Simulation summary

cubic Mn1 Ni2 Zn1 (space group Fm3̄m) | LDA | net moment: 1.04 μB per atom
tetragonal Mn1 Ru1 Sc1 Si2 (space group I4̄m2), neutral manganese-on-scandium antisite, 25-atom cell | r2SCAN+rVV10 | density of states within about 0.4 eV of the Fermi level: 0.381 states/eV per atom | spin polarisation near the Fermi level: 14.58 % | net spin moment of the cell: 18.24 μB | largest spin moment on one atom: 4.258 μB
tetragonal Co1 Fe4 Ni1 Pt2 (space group P4mm), (110) surface, 3.8 Å film | r2SCAN | surface energy: 2.25 J/m²
MgCu5 (space group C2/m) | PET-MAD-S 1.6 (machine-learned potential) | energy of formation: -0.02 eV per atom